* zirconium molybdenum nitride (ZrMoN₂) (P6̄m2), +1% (0001) biaxial strain, out-of-plane dimension fixed: PET-OMAD-S (machine-learned potential) strain-induced change in total energy 4.233 meV/atom, average in-plane stress (tensile positive) 5.272 GPa
* copper aluminum telluride, freestanding sheet, in-plane uniaxial ε = +1.5%, ⊥ shortest lattice translation: GGA-PBEsol strain-induced change in total energy 1.580 meV/atom, uniaxial membrane stress (negative in compression) 0.852 N/m
* silver bismuth chromium oxide (AgBiCr₂O₈) (I4̄), shear strain of +3.6% between the [100] and [001] directions: PET-MAD-S 1.6 (machine-learned potential) strain-induced change in total energy 0.659 meV/atom, shear stress σs 0.696 GPa
* Ga2Al2B3As7 (I-4m2), +1.2% uniaxial strain along [100]: PET-MAD-S 1.6 (machine-learned potential) strain-induced change in total energy 1.291 meV/atom, uniaxial normal stress (compression negative) 1.817 GPa
* tantalum(V) oxide (Pmm2), shear strain of +3% between the [100] and [001] directions: SevenNet-0 (machine-learned potential) (remark: doubtful) strain-induced change in total energy 2.284 meV/atom, shear stress σs 2.033 GPa
* PbZrO3 (P4mm), +3.6% biaxial strain in the (100) plane, other dimensions held: GGA-PBEsol strain-induced change in total energy 28.59 meV/atom, average in-plane stress (tensile positive) 7.942 GPa
* rutile titania (P4₂/mnm), -1.5% equibiaxial strain in (100): GGA-PBE strain-induced change in total energy 4.792 meV/atom, average in-plane stress (tensile positive) -4.773 GPa
* Ga5AlAs6 (R3), +2.4% biaxial strain in the (0001) plane: GFN1-xTB (tight binding) strain-induced change in total energy 9.930 meV/atom, average in-plane stress (tensile positive) 2.700 GPa
* tin molybdenum sulfide (SnMoS₄) (P6̄m2), [0001] axis strained uniaxially by +1.5%: PBE+D3(BJ) strain-induced change in total energy 0.476 meV/atom, uniaxial normal stress (compression negative) 0.663 GPa
* gallium aluminum oxide (GaAlO₃) (R3̄), +1.5% equibiaxial strain in (0001): GGA-PBE strain-induced change in total energy 5.930 meV/atom, average in-plane stress (tensile positive) 6.921 GPa
* rhombohedral barium titanium oxide, +1.6% (101̄0) biaxial strain, out-of-plane dimension fixed: WC strain-induced change in total energy 6.180 meV/atom, average in-plane stress (tensile positive) 4.488 GPa
* bismuth trisulfide, freestanding sheet, uniaxial strain of +3% parallel to the shortest primitive vector: GGA-PBE strain-induced change in total energy 5.079 meV/atom, uniaxial membrane stress (negative in compression) 1.945 N/m
* ordered Si₀.₁₂₅Ge₀.₈₇₅ (P4̄3m), +2% (110) biaxial strain, out-of-plane dimension fixed: MACE-MPA-0 (machine-learned potential) strain-induced change in total energy 9.819 meV/atom, average in-plane stress (tensile positive) 3.241 GPa
* RuVO4 (Cmmm), -1.5% biaxial strain in the (001) plane: PET-OMAD-S (machine-learned potential) strain-induced change in total energy 7.151 meV/atom, average in-plane stress (tensile positive) -7.688 GPa
* wurtz-stannite SnCdLi₂S₄, +3.6% equibiaxial strain in (001): PET-MAD-S 1.6 (machine-learned potential) strain-induced change in total energy 13.77 meV/atom, average in-plane stress (tensile positive) 2.530 GPa
* Ni3AuCu2Sn2 (Pm), +2.4% biaxial strain in the (001) plane: PET-OMat-S (machine-learned potential) strain-induced change in total energy 7.697 meV/atom, average in-plane stress (tensile positive) 3.569 GPa
* lead aluminum tantalum oxide (Pb₂AlTaO₆) (P4/mmm), +1% equibiaxial strain in (001): PET-OMAD-S+D3(BJ) (machine-learned potential) strain-induced change in total energy 2.781 meV/atom, average in-plane stress (tensile positive) 3.676 GPa
* antifluorite potassium bromoplatinate, +3% (001) biaxial strain, out-of-plane dimension fixed: DFT-LDA strain-induced change in total energy 6.403 meV/atom, average in-plane stress (tensile positive) 1.194 GPa
* ordered CdS₀.₅Se₀.₅ (P3m1), [0001] axis strained uniaxially by +0.75%: GGA-PBEsol strain-induced change in total energy 0.258 meV/atom, uniaxial normal stress (compression negative) 0.484 GPa
* MgP₂SnS₆, freestanding sheet, isotropic in-plane strain of +0.8%: PET-MAD-S 1.6 (machine-learned potential) strain-induced change in total energy 0.849 meV/atom, mean in-plane stress (σxx + σyy)/2 (negative in compression) 0.496 N/m
* rhenium boride (Re₃B) (Cmcm), [100] axis strained uniaxially by -0.8%: PET-OMat-S (machine-learned potential) strain-induced change in total energy 0.846 meV/atom, uniaxial normal stress (compression negative) -2.719 GPa
* CdHgTe2 (P-4m2), +1% uniaxial strain along [100]: GGA-PBEsol strain-induced change in total energy 0.341 meV/atom, uniaxial normal stress (compression negative) 0.367 GPa
* ordered Sc₀.₈Al₀.₂N (I4/mmm), [100] axis strained uniaxially by +1%: GGA-PBE strain-induced change in total energy 1.174 meV/atom, uniaxial normal stress (compression negative) 3.662 GPa
* MnSbSe2I (C2/m), +4.5% biaxial strain in the (001) plane: MACE-MPA-0 (machine-learned potential) strain-induced change in total energy 16.16 meV/atom, average in-plane stress (tensile positive) 1.848 GPa